Simulation summary

When cadmium chromate (C2/m, no. 12) is calculated with r2SCAN, the energy above hull is 15 meV/atom, the cohesive energy is 4.35 eV/atom and the density is 4.33 g/cm³. Measurements on CdCrO4 (phase not stated) find a density of 4.5 g/cm³.